Calculated properties

PBEsol + transition-state theory with r2SCAN vibrations gives rhombohedral CaSi2 (calcium disilicide) in No. 166 (no deviation from stoichiometry) (remark: the same calculation in r2SCAN missed its lab check on diffusion in compounds; a lower path may exist) an Ea of Ca net-transport diffusivity (not tracer) at 300 °C, ∥ c of 5.35 eV, a log10 of the mass-transport (non-tracer) diffusion coefficient of Ca along the c axis in cm²/s at 100 °C of -69.5, a log10 of the mass-transport (non-tracer) diffusion coefficient of Ca along the c axis in cm²/s at 300 °C of -44.2 and a log10 of the mass-transport (non-tracer) diffusion coefficient of Ca along the c axis in cm²/s at 400 °C of -37.2.